Calculated properties

| Crystal | Case | Theory | Remark | Result | lab value |
|---|---|---|---|---|---|
| α-cristobalite beryllium fluoride | neutral F interstitial, periodic cell with 48 atoms | DSH | - | calculated widest gap near the Fermi level 7.373 eV; calculated gap between filled and empty levels 5.411 eV; net spin moment of the cell 1 μB; largest spin moment on one atom 0.845 μB | - |
| CdI2-type tin diselenide | Au dopant on a Sn site, 1 in every 9 substituted | MS-PBEl | doubtful: the cells may differ in a second way, such as a distortion that only some of them made, so their differences needn't come from the stated change | calculated widest gap near the Fermi level 0.697 eV; calculated gap between filled and empty levels 0.000 eV | undoped SnSe2 (CdI2 type, P-3m1): band gap 1.03 eV (single crystal, 77 K, indirect, forbidden transitions, phonon energy ignored, optical absorption edge) |